r²SCAN + Landauer transport predicts that the Σ5 (310)[001] symmetric tilt grain boundary in C11b WSi2 (remark: this method missed its lab check on pure metals' clean boundaries; sensitive to the cell, as the crystal has few channels) has a specific resistance of 8.21 fΩ m², a R̄ of 51.9 % and a Landauer conductance divided by cross-sectional area of 0.06321 ×10¹⁵ S/m².
HSE06//r²SCAN+rVV10 gives the removal of one surface atom as YCl3(g) on initially clean bixbyite Y2O3(111) with 3.1 O atoms per nm² each replaced by 2 Cl (1.94 nm² cell) (remark: not checked against measurements; a rebuilt layer, which a real surface needn't reach; an upper bound) a lowest-energy removal cost among the sites examined, any ligands taken off the surface of 6.07 eV.
r²SCAN+rVV10 predicts that silicon-doped tetragonal-phase HfO2 (P42/nmc), doping level 3.12% of cation sites (stress-free, one quasi-random Hf31SiO64 cell) (remark: not checked against measurements; the cell is held, and may deform if free) has a ⟨ε_∞⟩ of 4.72.
harmonic transition-state theory on r²SCAN+rVV10//rev-vdW-DF2 predicts that the reaction CCCHO* + O* → CCCO* + OH* on Rh(211) (remark: the same calculation in rev-vdW-DF2 missed its lab check on barriers; the slab's lower magnetic state isn't used) has a log10 of the forward reaction rate per site in s⁻¹ at unit coverages and 200 °C of 1.4, a log10 of the forward reaction rate per site in s⁻¹ at unit coverages and 300 °C of 3.5, a log10 of the forward reaction rate per site in s⁻¹ at unit coverages and 400 °C of 4.9 and a log10 of the backward rate constant in site⁻¹ s⁻¹ at 300 °C and unit coverages of -2.1.
harmonic transition-state theory on rev-vdW-DF2 predicts that the reaction CH3CCH2* → CH3CCH* + H* on Si-terminated C54-TiSi2(111) (remark: this method missed its lab check on barriers) has a base-10 logarithm of the forward reaction rate constant in s⁻¹ at 200 °C of 7.7, a base-10 logarithm of the forward reaction rate constant in s⁻¹ at 300 °C of 8.6, a base-10 logarithm of the forward reaction rate constant in s⁻¹ at 400 °C of 9.3 and a log10 of the backward rate constant in site⁻¹ s⁻¹ at 300 °C and unit coverages of 7.1.
r²SCAN gives C11b MoSi2(100) with a flat, clean surface (primitive surface cell) a top interlayer relaxation Δd_12 (negative = contraction) of -6.9 %.
PBEsol + Boltzmann transport with a constant mean free path predicts that VHfSi (No. 129) (r2SCAN structure) (remark: the same calculation in r2SCAN missed its lab check; so anisotropic that a polycrystal's value can lie far from the mean) has an ordinary Hall effect (OHE) coefficient in a weak a-axis magnetic field at 295 K (negative for electrons) of 2.07 ×10⁻¹⁰ m³/C, an initial slope dρ_H/dB of the ordinary Hall resistivity at 295 K for B ∥ c (negative if electron-like) of 0.618 ×10⁻¹⁰ m³/C and a directional mean of the ordinary Hall coefficient for ω_cτ ≪ 1 at 295 K (R_H < 0 for electrons) of 1.59 ×10⁻¹⁰ m³/C.
r²SCAN on r²SCAN+rVV10 geometries gives a Cl atom (bonded to 3 Mo of the surface; one of 3 alike) of reacted InCl3 (split into In (on Mo) and 3 × Cl (on Mo)) on pristine Mo(110) (coverage 0.89 per nm²) (remark: other products may be lower) an atoms-in-molecules (AIM) charge on Cl in the ground state of -0.64 e, a QTAIM charge of Cl in the presence of the core hole, including the hole's charge of -0.11 e, a core-hole-induced increase in the adsorbate's Bader electron count (overestimates CT) of 0.54 and a highest minus lowest initial-state Cl 2p3/2 core-level shift (CLS) among like atoms of 0.08 eV.
r²SCAN+rVV10 gives a silicon dangling bond back-bonded to one silicon and two germanium atoms near the interface of HfO2/SiO2 on Si0.75Ge0.25(001) biaxially strained to match silicon (0.6 Å into the Si0.75Ge0.25 from interface 4, the lower (001) face of Si0.75Ge0.25 against SiO2, total charge 0, reaction: Si• + H2 → Si-H + H) (remark: one path at one site in one model; the released atom ends up bonded, not free; an end point may not be fully relaxed; the same calculation in HSE06 missed its lab check) an initial-state energy relative to the isolated neutral dangling bond and gas-phase H2 of 0.19 eV, an energy at the top of the minimum-energy path relative to the unreacted neutral dangling bond and isolated H2 of 1.16 eV and an energy of the separated products relative to the separated reactants of 1.29 eV.
ωB97M-V//ωB97X-D3(BJ) predicts that the homogeneous gas reaction RhCl(PF3)2 + SiH3 → Rh(PF3)2 + SiH3Cl (abstraction route) (remark: this method missed its lab check on activation energies; the saddle lies below the separated products; part of the path wasn't followed, so the barrier may be higher) has a transition-state enthalpy at 298 K (relative to the separated reactants, doublet path) of -157.3 kJ/mol.
CCSD(T)//ωB97X-D3(BJ) gives dissociative electron capture by gaseous GeCl2(CO) to give GeCl(CO)⁻ and atomic chlorine (remark: not checked against measurements) a thermodynamic threshold (T = 0 K) of 2.18 eV.
PBE0-D3(BJ) on r²SCAN+rVV10 geometries predicts that the reaction P=O + H2O → P(OH)-OH of one molecule with one P=O bond in amorphous Si28B6P4O75 (BPSG, 3 B : 2 P : 14 Si) (at one 1.45 Å bond picked as typical, with the attacked P bonded to O at 1.45, O at 1.56, O at 1.57 and O at 1.61 Å, and the double bond's O to 1 P) (remark: the same calculation in r2SCAN+rVV10 missed its lab check on reaction energies; the glass is a bond-switching model) has an E(product) − E(empty glass) − E(free molecule) of -0.04 eV.
r²SCAN gives an O atom (bonded to 3 In and 1 Ga at 1.85 to 2.31 Å) in a-In–Ga–Zn–O with cation ratio In:Ga:Zn = 2:3:1 (defect-free, quenched sample 1) (remark: such values missed their lab check; a learned potential made the glass) an oxygen-17 quadrupolar coupling C_Q of 2.68 MHz and an asymmetry parameter of the nuclear quadrupole interaction of 0.77.
PBEsol on HSE06 geometries gives the H-H pair (H_i–H_i) in HfSiO4 (hafnium silicate) (No. 141) (charge -1, spin 1/2, about C2 symmetry, nucleus: H with 1 H at 1.24 Å and 1 Si at 1.58 Å, part of the defect and with the most spin, mean of 2 alike) (remark: this charge is never the stable one) an A_iso(¹H) of 485 MHz, a T(¹H) (A∥ = A_iso + 2T) of 7.01 MHz and a Voronoi spin population of the atom of 0.298 electrons.
ωB97M-V/SMD//B3LYP-D4 gives H3O⁺-assisted hydrolysis of Si(OH)3–OSi(OH)3 (a cluster mimicking SiO2) at the Si–O bond in water (4 further explicit waters, etchant at 1 mol/L, associative path) (remark: this method missed its lab check; probably too high, as the hydronium must stay beside the bond) a Gibbs free energy of the reactant complex relative to the separated reactants at 25 °C of 12.4 kJ mol⁻¹, a ΔG of TS1 for Si-O bond formation at 25 °C with respect to the separate reactants of 66.7 kJ mol⁻¹, a G_rel of the 1st intermediate (adduct, T = 25 °C, referenced to separated reactants) of 60.8 kJ mol⁻¹, a second-intermediate free energy referenced to the free reactants (adduct, 25 °C) of 72.1 kJ mol⁻¹, a ΔG(INT3, adduct) vs. separated reactants at 25 °C of 80.0 kJ mol⁻¹ and a relative Gibbs energy of TS4 (Si-O bond breaking, 25 °C, separated reactants set to zero) of 80.9 kJ mol⁻¹.
rev-vdW-DF2 predicts that the reaction Ta(NH)* → Ta* + NH* on N-terminated ε-TaN(10-11) (remark: this method puts whole depositions too far uphill) has a surface reaction energy ΔE, each adsorbate in its own cell of 0.52 eV.